We ran HSE06@PBE on a two-dimensional crystal of MoSeTe (-1.5% uniaxial strain along a shortest lattice vector) and found that its calculated band gap is 1.82 eV.
When Sn2Ge2Se3Te (space group Pm) (+2.25% shear strain between [010] and [001]) is calculated with GW (G0W0@PBE), the calculated band gap is 0.81 eV.
We ran LDA on hcp copper (+1% biaxial strain in the (11-20) plane) and found that its calculated band gap is 0.00 eV. Experimentally, unstrained Cu (Fm-3m) has a band gap of 0 eV (a metal, no gap).
When BaCaZr2O6 (space group P4/mmm) is calculated with PBEsol, the calculated band gap is 3.11 eV.
When GaP (gallium phosphide) (space group R-3m) is calculated with HSEsol, the calculated band gap is 1.41 eV. Measurements on GaP (phase not stated) find a band gap of 2.25 eV (300 K, thermal band gap).
We ran PBEsol on KBiTi2O6 (space group P4/mmm) and found that its calculated band gap is 1.86 eV. In the lab, K0.5Bi0.5TiO3 (alloy, P4mm) shows an optical gap of 3.01 eV (ceramic, direct, (αhν)^2 plot, UV-visible Tauc plot).
We ran PBEsol on Sc3Ge2N3O4 (space group I-4m2) (on the lattice of Sc3Si2N3O4) and found that its calculated band gap is 1.48 eV.
We ran PBE on HfGeO4 (hafnium germanate) (space group Cmmm) (-1.6% biaxial strain in the (010) plane) and found that its calculated band gap is 1.93 eV.
We ran r2SCAN on Pt5Se4 (space group P21/c) (-4.5% biaxial strain in the (001) plane) and found that its calculated band gap is 0.00 eV.
We ran HSE06 on a sheet of GaSe and found that its calculated band gap is 3.12 eV.
When ordered Ge0.1875Si0.8125 (space group Cm) (-1.6% biaxial strain in the (001) plane) is calculated with HSE06@PBE, the calculated band gap is 0.98 eV.
When cesium silver antimony chloride double perovskite (-1.5% biaxial strain in the (001) plane) is calculated with PBE+D3(BJ), the calculated band gap is 1.11 eV.